{"compound": "CaZn2IrO6", "space_group": "#15", "method": "DFT (r2SCAN)", "Curie–Weiss θ [K]": -380}
{"compound": "KCdCrF6", "space_group": "#163", "method": "r²SCAN+U", "Curie–Weiss θ [K]": -0.81}